Calculated properties

Q: What does r2SCAN on HSE06 geometries give for a rhenium-on-aluminum substitution in wurtzite AlN (charge -1, spin 5/2, about C3v symmetry, nucleus: N with 3 Al at 1.84 to 1.85 Å and 1 Re at 2.15 Å, 2.15 Å from the atom with the most spin, mean of 3 alike)?
A: The quadrupole coupling eQVzz/h of ¹⁴N is 0.70 MHz and the net spin on the atom (in its Voronoi cell) is 0.220 electrons.

Task: estimate the r2SCAN on HSE06 geometries result for an iron-on-gallium substitution paired with an interstitial beryllium atom in wurtzite GaN (space group P6$_3$mc, No. 186) (charge +2, spin 5/2, about Cs symmetry, nucleus: N with 1 Fe at 1.95 Å and 3 Ga at 1.95 to 1.96 Å, 1.95 Å from the atom with the most spin, mean of 2 alike).
Answer: quadrupole coupling eQVzz/h of ¹⁴N -0.57 MHz and net spin on the atom (in its Voronoi cell) 0.204 electrons

Task: estimate the r2SCAN on HSE06 geometries result for a missing boron atom paired with an interstitial hydrogen atom in cubic BN (charge +1, spin 3/2, about C3v symmetry, nucleus: N with 3 B at 1.53 Å, with the most spin, mean of 3 alike) (remark: a state with opposed spins is lower; not HSE06's ground state).
Answer: quadrupole coupling eQVzz/h of ¹⁴N 2.54 MHz and net spin on the atom (in its Voronoi cell) 0.623 electrons